Calculated properties

compound, space group, system, method, remark, ionization energy [eV], measured
MgSiO3, -, "(001) film, about 7 Å thick, with S for the outermost O", WC, -, 6.0, -
ZrHf2Se6, P-31m, "sheet, 3 layers", r2SCAN+D3(BJ)-ATM, -, 5.9, -
(11-20) O3-ScNaO2 surface, -, 6.3 Å film, RPBE, -, 4.2, -
boron nitride (BN), Fmm2, "sheet, 4 layers", DFT-PBE, -, 5.7, -
(1 0 0) ferroelectric orthorhombic zirconium(IV) oxide surface, -, 5.3 Å film, r2SCAN+rVV10, "doubtful: the cells may differ in a second way, such as a distortion that only some of them made, so their differences needn't come from the stated change", 7.7, -
(10-10) wurtzite aluminium nitride surface, -, 10.8 Å film, r2SCAN+D3(BJ), -, 5.9, "AlN (P63mc): ionisation energy = 9.5 eV (air-exposed epitaxial film, unchanged after sputter and anneal, synchrotron ARUPS)"
(11-20) AlLaH6 surface, R-3m, 6.4 Å film, DFT (r2SCAN), -, 5.6, -
Ga3InSe2S2, Pm, "sheet, 1 layer", HSE06@PBE, -, 6.4, -
MoSe2, -, sheet, HSE06@PBE, -, 5.4, -
ZnSn3O4, Amm2, "sheet, 1 layer", PBE+D3, doubtful, 5.1, -
GeAsSe, Pnna, "sheet, 3 layers", r2SCAN+D3(BJ), -, 5.9, -
(0001) AlGaO3 surface, R-3, 8.9 Å film, DFT (LDA), -, 6.9, -
HfSSe, C2/m, "sheet, 3 layers", r2SCAN+D3(BJ), -, 6.1, -
CdMgCl4, C2/m, "sheet, 2 layers", hybrid DFT (HSE06), -, 8.8, -
Mg3ZnO4, P4/mmm, "(110) surface, 6.3 Å film", DFT-PBEsol, -, 4.8, -
(1 1 0) zinc-blende SiGe surface, -, "15.8 Å film, hydrogen-capped", DFT-PBE, -, 4.4, -
WSeTe, -, sheet, DFT-PBE, doubtful, 4.6, -
ScAlN2, R3m, "(11-20) surface, 4.8 Å film", DFT (LDA), -, 4.5, -
low quartz (silicon(IV) oxide), -, "(0001) slab, 5.5 Å film", DFT-PBE, -, 8.2, SiO2 (amorphous): ionisation energy = 9.4 eV
(0 1 0) AuRbBr3 surface, C2/m, 14.9 Å film, DFT-PBE, -, 6.4, -
(0 1 0) Ca2Ge2Se3Te3 surface, Cm, 9.6 Å film, PW91, -, 4.8, -
(0 1 0) SnTiPb2O6 surface, Amm2, 4.0 Å film, DFT (LDA), -, 5.5, -
1T-hafnium(IV) sulfide, P-3m1, "sheet, 3 layers", LAK, -, 6.8, -
KYF4, R-3m, "(11-20) surface, 7.9 Å film", DFT (LDA), -, 7.8, -